DFT results

HCHO* dissociation to HCO* + H* on the RuAl(110) surface exposing both Al and Ru by RPBE//rev-vdW-DF2 -> transition-state energy relative to the adsorbed reactant 0.03 eV, transition-state energy referenced to the vapor-phase reactant -0.87 eV
CH₂CC* dissociation to CHCC* + H* on the Ti₅Si₃(0001) surface exposing both Si and Ti by r²SCAN+rVV10//rev-vdW-DF2 (remark: the same calculation in rev-vdW-DF2 missed its lab check; run without spin, with rev-vdW-DF2's change with spin added; the program warned about an electronic state) -> transition-state energy relative to the adsorbed reactant 0.99 eV
reaction MoO2(acac)2* → MoO2(acac)* + acac* on Mo(110) precovered with 9.1 NH per nm², 1.75 nm² cell, acac: acetylacetonate by optB88-vdW//rev-vdW-DF2 (remark: the same calculation in rev-vdW-DF2 missed its lab check on clean surfaces' barriers; the layer rearranges into a higher form than its reference, and a lower one may exist; the layer has a lower arrangement that the search missed; the barrier may be too high, as the path starts above the reactants' lowest state; only an estimate, as no saddle converged) -> transition-state energy relative to the adsorbed reactant 2.34 eV
Ru(C2H5)Cp(CO)2* → Ru(CH3CH)Cp(CO)2* + H* on Ru(0001) with 5.0 co-adsorbed C₂H₅ per nm², supercell area of 1.59 nm² by optB88-vdW//rev-vdW-DF2 (remark: the same calculation in rev-vdW-DF2 missed its lab check on clean surfaces' barriers; the layer rearranges into a higher form than its reference, and a lower one may exist; the search may have missed a lower arrangement of the layer) -> transition-state energy relative to the adsorbed reactant 0.70 eV
reaction Hf(NH3)CpCl2* → HfCpCl2* + NH3* on Hf/N-terminated HfN(100) by optB88-vdW//rev-vdW-DF2 (remark: the same calculation in rev-vdW-DF2 missed its lab check) -> transition-state energy relative to the adsorbed reactant 0.13 eV
reaction Al(N(CH3)2)2(iPr-amd)* → Al(N(CH3)2)(iPr-amd)* + N(CH3)2* on Al/Cu-terminated η2-CuAl(001) (axes b < c < a), iPr-amd: N,N'-diisopropylacetamidinate by optB88-vdW//rev-vdW-DF2 (remark: the same calculation in rev-vdW-DF2 missed its lab check) -> transition-state energy relative to the adsorbed reactant 0.41 eV, transition-state energy referenced to the vapor-phase reactant -2.34 eV
the reaction SiH3N(CH3)2* → SiH2N(CH3)2* + H* on Ni/Si-terminated NiSi(111) precovered with 6.9 Cl per nm², 1.16 nm² cell by rev-vdW-DF2 (remark: this method missed its lab check on clean surfaces' barriers; the surface itself rearranges; the layer rearranges into a higher form than its reference, and a lower one may exist) -> transition-state energy relative to the adsorbed reactant 0.98 eV, transition-state energy referenced to the vapor-phase reactant 0.24 eV
reaction CoH(PF₃)₄* → CoH(PF₃)₃* + PF₃* on the Co/Si termination of CoSi(100) precovered by N(CH₃)₂ at 2.6 per nm², supercell area of 1.56 nm² by optB88-vdW//rev-vdW-DF2 (remark: the same calculation in rev-vdW-DF2 missed its lab check on clean surfaces' barriers; it may split as it lands; only an estimate, as no saddle converged) -> transition-state energy relative to the adsorbed reactant 0.78 eV
reaction SiH3N(CH3)2* → N(CH3)2* + SiH3* on Ru/Si-terminated CsCl-type RuSi(110) precovered with 7.2 Cl per nm², supercell area of 0.97 nm² by RPBE//rev-vdW-DF2 (remark: the surface itself rearranges; the layer rearranges into a higher form than its reference, and a lower one may exist; the barrier may be too high, as the path starts above the reactants' lowest state; only an estimate, as no saddle converged; the reactant is unbound in this method, so this means little) -> transition-state energy relative to the adsorbed reactant 3.58 eV
elementary step *CH₂ → *CH + *H over Sc/Si-terminated ScSi(010) (lattice parameters ordered c < a < b) by r²SCAN+rVV10//rev-vdW-DF2 (remark: the same calculation in rev-vdW-DF2 missed its lab check) -> transition-state energy relative to the adsorbed reactant 1.01 eV
reaction Rh(EtCp)(cod)* → Rh(cyclo[C(CHCH3)CHCHCHCH])(cod)* + H* on Rh(111) precovered with 5.7 CO per nm², 1.57 nm² cell, cod: 1,5-cyclooctadiene by r²SCAN+rVV10//rev-vdW-DF2 (remark: the same calculation in rev-vdW-DF2 missed its lab check on clean surfaces' barriers; the slab's lower magnetic state isn't used) -> transition-state energy relative to the adsorbed reactant 0.28 eV, change in transition-state energy from the clean surface, with both energies relative to the gas -1.12 eV
bond-breaking step Si(CH₃)₂(CHCH₂)* → Si(CH₃)(CHCH₂)* + CH₃* on the Al/Cu-terminated (101) slab of θ-CuAl₂ by rev-vdW-DF2 (remark: this method missed its lab check) -> transition-state energy relative to the adsorbed reactant 0.92 eV